* Ti2NbAl5 [I4/mmm]: DFT (r2SCAN) lattice parameter a 3.929 Å, unit cell dimension c 16.42 Å, mass per unit volume 4.239 g/cm^3, average nearest-neighbor distance ⟨d<sub>NN</sub>⟩ 2.761 Å, smallest first-neighbour distance of aluminum 2.755 Å, longest Al bond length in the first coordination shell 2.881 Å
* Ag<sub>2</sub>Cl<sub>6</sub>LiP [#146], (0001) biaxial strain, ε<sub>∥</sub> = -3%, ε<sub>⊥</sub> = 0: HSE06+D3 theoretical VBM–CBM gap 4.4 eV